DFT results

We ran r²SCAN on Si on Hf's site next to interstitial N in monoclinic HfO2 (space group P21/c) and found that its metastable ε(5+/4+) − Ev is -0.03 eV, its metastable ε(4+/3+) − Ev is -0.60 eV, its metastable ε(1+/0) − Ev is 1.94 eV, its metastable ε(0/1-) − Ev is 1.70 eV and its metastable ε(1-/2-) − Ev is 3.95 eV.